DFT results

Within DFT-r2SCAN, an In atom (bonded to 5 O; 2.57 Å from the defect) at interstitial H (charge +1; as a hydroxyl; nearest metals Ga at 2.4 Å, In at 2.6 Å, Ga at 2.8 Å, Ga at 2.9 Å and Zn at 3.0 Å) in am-InGaZnO4 (remark: such values missed their lab check, which had only other elements; a learned potential made the glass; includes a lasting rearrangement of the glass) is found to have a quadrupole coupling C_Q of ¹¹⁵In of -278 MHz and a field-gradient asymmetry η of 0.57.